With GGA-PBEsol, we obtain for Gd2CN2O2 (P-3m1) (-0.75% biaxial strain in the (0001) plane) (remark: doubtful) a hole mass (harmonic mean over directions) of 2.463 m_e.
Calculations on CsTl2NbTe4 (I-42m) with AK13 yield a hole mass (harmonic mean over directions) of 0.697 m_e.
Calculations on SrPbCl6 (#166) with rVV10 (remark: doubtful) yield a hole mass (harmonic mean over directions) of 0.823 m_e.
With r²SCAN, we obtain for a sheet of ordered W0.5Mo0.5O3 (biaxial in-plane strain ε = +1.6%) a hole mass (harmonic mean over directions) of 1.199 m_e, an energy relative to the unstrained cell of 5.204 meV/atom and a mean in-plane stress, positive in tension of 3.098 N/m.
With rVV10, we obtain for C16H6Cl2N4 (#14) (under an applied pressure of 1.5 GPa) a hole mass (harmonic mean over directions) of 2.316 m_e.
Calculations on RbMgBiCl6 (#149) with PBEsol+D3(BJ) (remark: doubtful: it relaxed to a cell whose proportions differ from the given one's by over 8%) yield a hole mass (harmonic mean over directions) of 2.815 m_e.
Calculations on SnSi5C6 (#146) (under uniaxial strain of -3% in the [0001] direction) with r²SCAN yield a hole mass (harmonic mean over directions) of 0.705 m_e, an energy relative to the unstrained cell of 16.36 meV/atom and a uniaxial stress, positive in tension of -15.70 GPa.
Calculations on NaCP (Cm) (at 0.5 GPa) with optPBE-vdW (remark: doubtful) yield a hole mass (harmonic mean over directions) of 1.700 m_e.
Calculations on Li2HgSnS2Se2 (#42) with BEEF-vdW yield a hole mass (harmonic mean over directions) of 0.504 m_e.
With SG4, we obtain for ordered MgBe2Se1.5Te1.5 (#156) a hole mass (harmonic mean over directions) of 0.427 m_e, a shear modulus (Hill average) of 24.55 GPa, a Young's modulus (Hill average) of 64.32 GPa, an elastic constant C11 of 94.96 GPa and an elastic constant C12 of 34.55 GPa.
Calculations on ordered Cs0.5Na2.5As (#71) with r²SCAN (remark: doubtful) yield a hole mass (harmonic mean over directions) of 0.258 m_e.
With SCAN+rVV10, we obtain for NaBaTiBiO6 (#216) ((001) plane strained biaxially by -1%) (remark: doubtful) a hole mass (harmonic mean over directions) of 1.305 m_e.